Computed values

We ran DD-r2SCANH with spin-orbit coupling on lanthanum orthoniobate (#36) and found that its Eg^dir − Eg (DD-r2SCANH) is 0.18 eV.